low-cristobalite SiO2 (101) facet terminated by single silanols at 4.9/nm², C atom (in CH3; bonded to 3 H, and to Si of the surface) of reacted GaMe (split into GaHO (with OH from the slab, with no bond to the surface) and CH3 (on Si)), adsorption density 0.61 nm⁻² | r2SCAN on r2SCAN+rVV10 geometries (remark: other products may be lower) | Q_Bader of C (ground state) -0.80 e | C Bader charge (core-hole state, incl. hole charge) -1.46 e | change in adsorbate Bader electron population from the ground state to the core-hole state (overestimates electron transfer) 0.21